Simulation summary

crystal; symmetry; case; functional; remark; result
the aqueous cleavage of the Si-O bond of SiH3-OSiH3 (a cluster model of hydrogen silsesquioxane) by water (helped by H3PO4); -; 3 further explicit waters, etchant at 1 mol/L, direct path with no adduct; r2SCAN-D4/SMD//B3LYP-D4; this method missed its lab check; "Gibbs energy of the reactant complex relative to the separated reactants (25 °C) 27.9 kJ/mol; Gibbs energy of the transition state relative to the separated reactants (Si-O forms, Si-O breaks and 3 H transfers, 25 °C) 69.9 kJ/mol; Gibbs energy of the product complex relative to the separated reactants (25 °C) 27.1 kJ/mol"
the reaction cyclo[C(CH(CH2)2)CCHC(CH3)(O)CCH]* + O* → cyclo[C(CH(CH)(CH2))CCHC(CH3)(O)CCH]* + OH* on Ru(10-15); -; -; rev-vdW-DF2; this method missed its lab check; activation barrier from the separately adsorbed reactants 1.59 eV
gas-phase fragmentation [Co(CO)2(NO)(NH3)]⁺ → [Co(CO)2(NO)]⁺ + NH3; -; -; ωB97M-V//ωB97X-D3(BJ); "not checked against measurements; spin-contaminated"; dissociation energy at 0 K 1.57 eV
hydrogen-free silicon oxycarbide glass with 9 atomic percent carbon (simulated as Si42C10O64); -; reaction Si-O + HCl → Si-Cl + H-O of one molecule with one Si-O bond, at the TS for cleavage of one typical Si–O bond (length 1.63 Å, Si–O–Si angle 134°, Si center bound to 4 O, departing O to 2 Si); r2SCAN+rVV10; "the glass is a bond-switching model; the attacked bond doesn't fully break"; "distance from the attacked Si to the leaving O 1.84 Å; distance from the attacked Si to the molecule's Cl 2.37 Å; distance from the molecule's Cl to the transferred H 2.07 Å; distance from the leaving O to the transferred H 1.00 Å"
clean molybdenum (110) surface; -; "reaction AlMe2(OiPr) → C5H12AlO* + H* (by C-H scission; AlMe2(OiPr) = isopropoxodimethylaluminium), surface cell area 1.12 nm²"; rev-vdW-DF2//r2SCAN+rVV10; "not checked against measurements; other bonds change too"; reaction energy (from the separated reactants to the adsorbed products) -3.39 eV
Ca5Pd6Ge6; Im-3m; r2SCAN structure; r2SCAN + SOC + Boltzmann transport with a constant mean free path; "the same calculation in r2SCAN missed its lab check; the mean Hall coefficient's sign depends on the scattering that is assumed"; ordinary weak-field Hall coefficient at 295 K (negative if electron-like) 3.70 ×10⁻¹⁰ m³/C
monoclinic (P21/c) HfO2 with Dy on 6.25% of the cation sites and compensating vacancies on 1.56% of the O sites; -; stress-free, one quasi-random Hf30Dy2O63 cell; HSE06 hybrid DFT; "not checked against measurements; 4f levels left out"; theoretical band gap (counting any defect levels) 5.45 eV
aluminum (111) surface, bare before adsorption, with 7.3 × 10¹⁴ Cl atoms/cm² adsorbed; -; reaction Cl(g) → Cl(surface), 0.83 nm² supercell; r2SCAN+rVV10; "this method missed its lab check; a rebuilt layer, which a real surface needn't reach"; mean reaction energy (from zero up to this coverage) -3.66 eV
gas-phase electron-impact dissociative ionization CF3CH2I + e⁻ → F⁺ + CH2ICF2 + 2e⁻; -; parent molecule: 1,1,1-trifluoro-2-iodoethane; B2GP-PLYP-D3(BJ)//ωB97X-D3(BJ); this method's mean absolute error is over its lab check's limit; thermochemical threshold energy at 0 K 22.45 eV
amorphous MoO3 with 4.1 OH per nm² (a model of molybdenum's native oxide); -; "reaction C6H6N* + H* → aniline at a full inhibitor layer of aniline (bound by aniline + OH* → C6H6N* + H2O; 2.7 per nm²), 1.46 nm² cell"; r2SCAN+rVV10; "this method missed its lab check on layers' densities and losses; a structure isn't fully relaxed; one patch of a glass that a learned potential made"; reaction energy (to the separated products) 0.67 eV
ZnO (wurtzite), Ca content 25% of cation sites; -; (0001) film, 0% biaxial strain, one Zn36Ca12O48 SQS; r2SCAN+rVV10; not checked against measurements; "static permittivity perpendicular to c (at fixed strain) 8.33; static permittivity along c (at fixed strain) 10.34"
substitutional fluorine impurity (F_O) in amorphous In-Ga-Zn-O of composition In:Ga:Zn = 2:3:1; -; at an O site with original Ga–O bonds of 1.87 and 2.04 Å and In–O bonds of 2.26 and 2.41 Å; DD-PBE0; "a learned potential made the glass; not checked against measurements; one site in one model; may include the glass's own relaxation"; transition level below conduction band (+1/-1) -0.44 eV
adsorbed SiH2SiH2 on Si-terminated tetragonal WSi2(112); -; -; rev-vdW-DF2; "this method missed its lab check; some starts fell apart, so it may be short-lived"; formation energy (against SiH4(g) and H2(g)) -1.18 eV
reaction Ir(EtCp)(cod)* → Ir(cyclo[CCH2CH2CHCHCH2CH2CH])(EtCp)* + H* on Ir(211); -; cod: 1,5-cyclooctadiene; r2SCAN+rVV10//rev-vdW-DF2; this method puts whole depositions too far uphill; reaction energy (each species adsorbed separately) -1.72 eV
amorphous SiO2 functionalized with 4.1 Si-CH3 groups per square nanometer; -; aniline adsorbed, lateral cell area 1.45 nm², under 10 Pa of gas; transition-state theory on rev-vdW-DF2//r2SCAN+rVV10; "not checked against measurements; one patch of a glass that a learned potential made; the slab may have a lower form"; log10 of the equilibrium fractional coverage by the intact molecule, ignoring reactions (250 °C) -6.3
alpha-quartz GeO2; -; Al at an interstitial site, at the chemical-potential limit giving the lowest formation energy, Δμ(Al) = -4.44 eV (elemental reference); r2SCAN with HSE06 band edges; "a lower state may be missing; an unsure finite-size correction; not checked against measurements"; "formation energy with Fermi level at valence band top (charge +3) -6.17 eV; formation energy with Fermi level in mid gap 2.06 eV"
two-atom system of uncharged Li and I in free space; -; ΔE = E_pair − ΣE_atom, lowest electronic state identified; scalar-relativistic LDA; not checked against measurements; "interaction energy (1.4 Å apart) 6.701 eV; interaction energy (1.5 Å apart) 3.346 eV; interaction energy (1.6 Å apart) 0.897 eV; interaction energy (1.8 Å apart) -2.094 eV; interaction energy (2 Å apart) -3.502 eV"
short-circuited Pt(001)/BaTiO3(001)/Pt(001) capacitor with a tetragonal P4mm film; -; 25 cation planes thick, ending in TiO2, fcc Pt strained to fit the film, abrupt single-domain model, planes counted from the interface that the polarization points away from; r2SCAN+rVV10; not checked against measurements; "mean cation Bader charge in cation plane 1 2.18 e; mean cation Bader charge in cation plane 2 1.57 e; mean cation Bader charge in cation plane 3 2.29 e; mean cation Bader charge in cation plane 4 1.56 e; mean cation Bader charge in cation plane 5 2.29 e; mean cation Bader charge in cation plane 6 1.56 e"
gaseous Bi(NMe2); -; -; ωB97M-V//PBE0-D3(BJ); a ground state's spin is unsure; ground-state spin multiplicity 3
amorphous InGaZnO4 (cooled at 270 K/ps); -; "In atom (with a share of the trapped electrons; neighbours O at 2.15, 2.25, 2.31 and 2.47 Å; nearest metal In at 3.02 Å; 2.59 Å from the defect) at interstitial H (charge -1; as a hydroxyl; nearest metals Zn at 2.3 Å, In at 2.5 Å, In at 2.6 Å, In at 2.7 Å and In at 2.9 Å)"; HSE06 ΔSCF on r2SCAN geometries; "not checked against measurements; a learned potential made the glass; metals trap two of the electrons, and in HSE06 such forms are almost never as stable as charge +1; without the cell's charged background, about 0.2 eV higher per unit of positive charge"; core-level In 3d binding-energy shift (relative to its element's mean in the defect-free film) -0.21 eV
bare TiN(100) vs. amorphous SiO2 (4.1 OH nm⁻²); -; initial uptake of tricarbonyl(trimethylenemethane)ruthenium with no inhibitor, precursor pressure at the surface 10 Pa; transition-state theory on optB88-vdW//r2SCAN+rVV10 (no better than guessing on published processes); "r2SCAN+rVV10 missed its lab check on sticking probabilities; first steps on ideal surfaces, not a film's selectivity; one patch of a glass that a learned potential made; the limits are for a further step that takes 1 s or no time; the reference surface relaxed to a lower form; the slab has a lower form; this approach missed its lab check on selectivity"; "lower limit of log10 of the uptake rate on TiN(100) over that on SiO2 (150 °C) 2.8; lower limit of log10 of the uptake rate on TiN(100) over that on SiO2 (250 °C) -0.2; lower limit of log10 of the uptake rate on TiN(100) over that on SiO2 (350 °C) -2.0; upper limit of log10 of the uptake rate on TiN(100) over that on SiO2 (150 °C) 4.6; upper limit of log10 of the uptake rate on TiN(100) over that on SiO2 (250 °C) 6.3; upper limit of log10 of the uptake rate on TiN(100) over that on SiO2 (350 °C) 7.2"
aqueous cleavage of the B-O bond of B(OH)2-OSi(OH)3 (a cluster model of borosilicate glass) by water (helped by ethylenediamine); -; 3 added explicit waters, c(etchant) = 1 mol/L, along the associative path; LC-ωPBE-D3(BJ)/SMD//B3LYP-D4; "this method missed its lab check; in ωB97M-V/SMD it lies below a neighboring minimum, so is no barrier from that side"; Gibbs energy of the second transition state relative to the separated reactants (2 H transfers, 25 °C) 19.9 kJ/mol
rhombohedral MoS2; -; Sn substituting for S, substitutional site 3a, coordination number 3 with Mo ligands, mean bond length at the site 2.40 Å; HSE06 hybrid DFT; -; "highest stable charge 0.00 e; lowest stable charge -2 e"
zinc-blende GaP; F-43m, cubic; H at an interstitial site, charge 0, spin 1/2, about C3v symmetry, nucleus: P with 4 Ga at 2.36 to 2.37 Å, 2.37 Å from the atom with the most spin, mean of 3 alike; HSE06 hybrid DFT; this charge is never the stable one; "net spin on the atom (in its Voronoi cell) 0.041 electrons; net s spin on the atom (in its PAW sphere) 0.004 electrons; net p spin on the atom (in its PAW sphere) 0.016 electrons; net d spin on the atom (in its PAW sphere) 0.002 electrons"
splitting of chemisorbed SiBr3I into adsorbed SiBr3 and an iodine adatom on Si-terminated MoSi2(112) with the tetragonal structure; -; -; harmonic transition-state theory on rev-vdW-DF2; "this method missed its lab check on barriers; an adsorbate has partly split"; "log10 of the forward rate constant in s⁻¹ (200 °C) 7.5; log10 of the forward rate constant in s⁻¹ (300 °C) 8.4; log10 of the forward rate constant in s⁻¹ (400 °C) 9.0"
orthorhombic Pca2₁ Hf0.25Zr0.75O2; -; zero external stress, random alloy modelled by one Zr24Hf8O64 SQS; HSE06 hybrid DFT; not checked against measurements; mean optical permittivity 4.62
non-crystalline In–Ga–Zn oxide with [In]:[Ga]:[Zn] = 2:1:3; -; "O atom (bonded to 1 In, 1 Ga and 2 Zn; 3.90 Å from the defect) at an O vacancy (charge +2; the missing O was bonded to 2 In and 2 Zn; nearest metals Zn at 2.5 Å, Zn at 2.5 Å, In at 2.5 Å, In at 3.0 Å and Zn at 3.1 Å)"; r2SCAN meta-GGA; "such values missed their lab check; a learned potential made the glass"; "quadrupole coupling C_Q of ¹⁷O -2.05 MHz; field-gradient asymmetry η 0.39"
monoclinic ZrO2; P21/c; Si on Zr's site next to interstitial H, charge -1, C1 symmetry, local vibrational mode: the 2nd highest of 6, a bend or wag of H across its bond to Si; r2SCAN meta-GGA; its lab check passed, but had no case like this; "isotope shift of the harmonic wavenumber (³⁰Si in place of ²⁸Si at the defect's Si) -2.9 cm-1; isotope shift of the harmonic wavenumber (¹⁸O in place of ¹⁶O at an O 1.63 Å from the defect's Si) -9.3 cm-1"
bare NiSi(010), in the setting Pnma, whose b is the shortest axis; -; "surface Ni atom (bonded to 5 Si, and to Ga of the adsorbate; 0.1 Å below the adsorbate-free surface's top heavy atom) beside reacted GaEt3 (split into C2H5Ga (on Ni) and 2 × C2H5 (on Si)), coverage 0.89 per nm²"; r2SCAN ΔSCF on r2SCAN+rVV10 geometries; "its lab check passed, but had no case like this; the thin slab distorts; the surface is metastable, as it has a lower form; its calibration, in a metal, may not carry over; other products may be lower"; core-level Ni 2p3/2 binding energy (from the Fermi level, calibrated to one measured line) 853.27 eV
HfO2/Si(001) stack; -; "O atom (bonded to 2 Si at 1.64 Å with an angle of 157°; 1.6 Å from the defect's centre; 0.2 Å into the Si from the interface) at a Si dangling bond (backed by two Si and one O) (charge 0; spin moment 1 μB; 0.6 Å into the Si from the interface) in a stack"; HSE06 ΔSCF; "atoms' shifts narrowly missed their lab check; one small model of the interface; the mean of any spin-split line; includes this model's interface dipole"; core-level O 1s binding-energy shift (relative to the mean line inside the amorphous HfO2 without the defect) 0.56 eV
non-crystalline In–Ga–Zn oxide with [In]:[Ga]:[Zn] = 2:1:1; -; "O atom (bonded to 4 In; 3.02 Å from the defect) at interstitial H (charge +1; as a hydroxyl; nearest metals In at 2.6 Å, Ga at 2.6 Å, In at 2.6 Å, Ga at 2.6 Å and In at 2.9 Å)"; r2SCAN meta-GGA; "not checked against measurements; a learned potential made the glass; includes a lasting rearrangement of the glass; without the cell's charged background, about 0.2 eV higher per unit of positive charge; with the core hole its sign may differ"; "initial-state O 1s binding-energy shift (relative to its element's mean in the defect-free film) 0.09 eV; initial-state O 1s binding-energy shift (relative to the same atom without the defect) 0.01 eV"
the aqueous cleavage of the Si-N bond of Si(NHSiH3)2(NH2)-NH2 (a cluster model of silicon nitride) by F⁻; -; 3 further explicit waters, etchant at 1 mol/L, associative path; ωB97M-V/SMD//B3LYP-D4; "this method missed its lab check; in ωB97M-V/SMD it lies below a neighboring minimum, so is no barrier from that side"; Gibbs energy of the second transition state relative to the separated reactants (H transfer, 25 °C) 43.0 kJ/mol